Within r2SCAN+U, MnVBO4 (Pnma) is found to have a largest local moment of 4.17 μ_B, a Js of 0.00 T and a lowest energy among non-FM spin configurations, referenced to FM of -24 meV per magnetic atom.